detailed balance with unit sticking on r2SCAN+rVV10//rev-vdW-DF2 predicts that (CH₃)₂NNH₂ on Ru(0001) (remark: the same calculation in rev-vdW-DF2 missed its lab check on binding energies) has a desorption rate constant at 200 °C, log10(k/s⁻¹) of -3.3, a desorption rate constant at 300 °C, log10(k/s⁻¹) of 0.4 and a desorption rate constant at 400 °C, log10(k/s⁻¹) of 2.9.